Calculated properties

ZnIn$_4$N$_4$S in R3m, rhombohedral / PET-OMAD-S (machine-learned potential) / minimum optical phonon frequency ω$_{min}$ at the Γ point (imaginary modes negative) 36.17 cm^-1
LiZnPO4 in I-4 / HSE06 / minimum optical phonon frequency ω$_{min}$ at the Γ point (imaginary modes negative) 176.5 cm^-1
germanium(II) sulfide in P3m1, trigonal / rVV10 / minimum optical phonon frequency ω$_{min}$ at the Γ point (imaginary modes negative) 212.6 cm^-1
AgCu$_2$PS$_4$ in Pmn2$_1$, orthorhombic, under uniaxial strain of +0.8% in the [010] direction / GGA-PBEsol / minimum optical phonon frequency ω$_{min}$ at the Γ point (imaginary modes negative) 41.93 cm^-1